Simulation summary

* silicon nitride [P6$_{3}$/m, no. 176], β-Si$_{3}$N$_{4}$ structure, uniaxial tensile stress along [10$\bar{1}$0]: r2SCAN volume change (at 22.5% tensile strain) 13.7 %
* nickel monoaluminide [Pm$\bar{3}$m, no. 221], isotropic in-plane tensile strain, (111) orientation, out-of-plane lattice spacing optimized: r2SCAN (remark: past the first instability in r2SCAN) volume change (at 10% biaxial strain) 17.2 %, volume change (at 12% biaxial strain) 21.0 %, volume change (at 14% biaxial strain) 24.9 %, volume change (at 16% biaxial strain) 28.9 %, volume change (at 18% biaxial strain) 33.0 %, volume change (at 20% biaxial strain) 37.2 %
* rhodium [Fm$\bar{3}$m, no. 225], [100] tensile test under a steady hydrostatic tensile preload of 2 GPa, otherwise free to deform, stress and strain zeroed after preloading: r2SCAN (remark: run without spin, though a magnetic state lies lower at the highest stress; past the first instability in r2SCAN) volume change (at 12.5% tensile strain) 5.9 %, volume change (at 15% tensile strain) 7.0 %, volume change (at 17.5% tensile strain) 8.0 %, volume change (at 20% tensile strain) 9.1 %, volume change (at 22.5% tensile strain) 10.3 %, volume change (at 25% tensile strain) 11.7 %
* barium titanate [P4mm, no. 99], tetragonal perovskite structure, in tension along [110], other stresses relaxed: r2SCAN (remark: in r2SCAN the structure is unstable, or nearly so, even before it's strained) volume change (at 45% tensile strain) 34.1 %, volume change (at 47.5% tensile strain) 36.6 %, volume change (at 50% tensile strain) 38.8 %, volume change (at 52.5% tensile strain) 41.0 %